{"formula": "Ti2AlC", "sg": "P6_3/mmc", "case": "substitutional Sn on the C site (Sn_C)", "xc": "optB86b-vdW on r²SCAN geometries", "remark": "not checked against measurements", "Sn impurity formation energy, referenced to bulk Sn and diamond [eV]": 7.06}
{"formula": "VSi2", "sg": "P6222", "case": "O trapped at a vacancy of V, O next to 3 Si, including the vacancy's formation, O taken from O2 gas, removed V referred to the pure element", "xc": "r²SCAN+rVV10 on rescaled r²SCAN geometries", "remark": "not checked against measurements", "solution energy without ZPE correction [eV]": 1.60, "heat of solution with the ZPE correction calculated in r2SCAN [eV]": 1.63}